Calculations on the B_Ge–V_Si complex in zinc-blende SiGe (an ordered alloy, charge -1, spin 1, about C3v symmetry, nucleus: Ge with 4 Si at 2.40 to 2.42 Å, 4.09 Å from the atom with the most spin, mean of 6 alike) with HSE06 (remark: the ground state is unsure; the isotropic part lacks core polarization) yield an isotropic ⁷³Ge hyperfine constant of -5.13 MHz and a ⁷³Ge anisotropic hf coupling A_aniso (A∥ = A_iso + 2A_aniso) of -0.94 MHz.
Calculations on the B_Ge–V_Ge complex in diamond-cubic germanium (at the measured lattice, charge 0, spin 1/2, about Cs symmetry, nucleus: Ge with 4 Ge at 2.45 to 2.47 Å, 2.47 Å from the atom with the most spin, mean of 2 alike) with r2SCAN on HSE06 geometries (remark: sensitive to the k-mesh; the isotropic part lacks core polarization) yield an isotropic ⁷³Ge hyperfine constant of -8.24 MHz and a ⁷³Ge anisotropic hf coupling A_aniso (A∥ = A_iso + 2A_aniso) of -2.21 MHz.